DFT results

At the HSE06 level, the palladium gallium oxide PdGaO2 (P6_3/mmc) shows a computed energy band gap of 0.00 eV.

According to DD-PBE0, Al6N5P (P31m) has a computed energy band gap of 4.61 eV.

At the HSE06 level, ordered Hf0.5Zr0.5O2 (I-4m2) shows a computed energy band gap of 5.48 eV.

According to PBEsol, the zinc telluride ZnTe (uniaxial strain ε = +1% along [111]) has a computed energy band gap of 1.18 eV. In experiments on unstrained ZnTe (cubic, F-43m), the band gap is 2.26 eV (300 K).

According to PBE0, Al2SbAs (P-4m2) (4 + 4 superlattice) has a computed energy band gap of 2.17 eV.

At the HSE06 level, Ga2CuAsTe2 (I-4m2) shows a computed energy band gap of 0.85 eV.

At the PBEsol level, scheelite ZrGeO4 shows a computed energy band gap of 3.91 eV.

According to PBEsol, the manganese iron boride MnFeB2 (Amm2) ((001) plane strained biaxially by +3%) has a computed energy band gap of 0.00 eV.

At the HSE06 level, the magnesium mercury zinc telluride MgHg2ZnTe4 (P-4m2) (constrained to the CdHg2ZnTe4 lattice) shows a computed energy band gap of 1.08 eV.

According to HSE12s, Al2In3N2As3 (R3m) has a computed energy band gap of 0.00 eV.

At the optB88-vdW level, HfTi2Ag3 (P4/mmm) (on the lattice of HfTi2Zn3) shows a computed energy band gap of 0.00 eV.

At the rVV10 level, Bi4SOSe2Cl4 (Cm) shows a computed energy band gap of 1.30 eV.